DFT results

P42/nmc tetragonal ZrO2 containing 12.5% scandium and 6.25% molybdenum on the metal sites, stress-free, one quasi-random Zr26Sc4Mo2O64 cell | HSE (remark: not checked against measurements) | computed electronic band gap (counting any defect levels): 3.86 eV
Sr:Hf0.5Zr0.5O2 in the antipolar Pbca phase, 3.12 cation% Sr, with compensating V_O on 1.56% of O sites, clamped to the polar phase's (001) plane at -3% biaxial strain, in its own lowest orientation, one quasi-random Zr16Hf15SrO63 cell | HSE06 on r2SCAN+rVV10 geometries (remark: not checked against measurements) | computed electronic band gap (counting any defect levels): 5.61 eV
Ti-alloyed polar Pca2₁ HfO2 with Ti on 6.25% of cation sites, (001) film at +1% biaxial strain, one quasi-random Hf30Ti2O64 cell, lowest unconstrained path found for polarization reversal in 32 formula units | HSE06 on r2SCAN+rVV10 geometries (remark: the saddle is unconfirmed) | computed electronic band gap (at the transition state): 4.79 eV
antipolar orthorhombic (Pbca) HfO2 with C on 3.12% of the anion sites and compensating vacancies on 3.12% of the O sites, stress-free, Hf32C2O60 cell | HSE06 on r2SCAN+rVV10 geometries (remark: not checked against measurements) | computed electronic band gap (counting any defect levels): 3.41 eV
Na:Hf0.5Zr0.5O2 in the antipolar Pbca phase, 6.25 cation% Na, with compensating V_O on 4.69% of O sites, stress-free, one quasi-random Hf15Zr15Na2O61 cell | DFT-LDA (remark: not checked against measurements) | computed electronic band gap (counting any defect levels): 3.74 eV
antipolar orthorhombic Pbca ZrO2, clamped to the polar phase's (101) plane at -1% biaxial strain, in its own lowest orientation | r2SCAN+rVV10 (remark: not checked against measurements) | computed electronic band gap: 4.38 eV
planar-constrained hexagonal h-AlN with 8.33% of the cations replaced by In and 8.33% by Y, stress-free, one quasi-random Al40In4Y4N48 cell | r2SCAN+rVV10 (remark: the same calculation in HSE06 missed its lab check) | computed electronic band gap (counting any defect levels): 2.86 eV
wurtzite Zn0.67Mg0.33O with Si on 4.17% of the cation sites and compensating vacancies on 4.17% of the cation sites, stress-free, one quasi-random Zn28Mg16Si2O48 cell | HSE (remark: this method missed its lab check) | computed electronic band gap (counting any defect levels): 2.91 eV
wurtzite AlN co-doped with Be (8.33% of cation sites) and Hf (8.33% of cation sites), stress-free, one quasi-random Al40Be4Hf4N48 cell | HSE06 on r2SCAN+rVV10 geometries (remark: this method missed its lab check) | computed electronic band gap (counting any defect levels): 4.02 eV
a (001) superlattice of rock-salt MgO and ZnO, 2 and 1 cation planes in turn, stress-free, space group I4/mmm | DD-PBE0 on r2SCAN+rVV10 geometries (remark: not checked against measurements) | computed electronic band gap: 5.23 eV
aluminum and niobium co-doped HfO2, antipolar orthorhombic phase (Pbca), at 6.25% and 6.25% of cation sites, respectively, clamped to the polar phase's (001) plane at +2% biaxial strain, in its own lowest orientation, one quasi-random Hf28Al2Nb2O64 cell | HSE06 on r2SCAN+rVV10 geometries (remark: not checked against measurements) | computed electronic band gap (counting any defect levels): 4.54 eV
Nd/Ta co-substituted rutile TiO2 (1 Nd and 1 Ta per 16 f.u., each replacing one Ti), lowest arrangement found, stress-free, space group Cm | HSE06 on r2SCAN+rVV10 geometries (remark: not checked against measurements; the rutile cell is partly reconstructed; the rutile cell can't hold a distortion that may lower it; 4f levels left out) | computed electronic band gap: 3.41 eV